Computed values

| Formula | System | Functional | Remark | IR intensity per cell with the field normal to the surface [km/mol] |
|---|---|---|---|---|
| α-cristobalite SiO2(101) surface with 4.9 NH2/nm² | band of the N-H stretch of weakly hydrogen-bonded NH2 bonded to Hf and Si (one mode per cell) at the reacting site after the step N-H* + HfCl4 → N-HfCl3* + HCl, slab model with a cell area of 1.6 nm² | rev-vdW-DF2 | not checked against measurements; one of several forms of this termination; the product may have lower forms | 0.1 |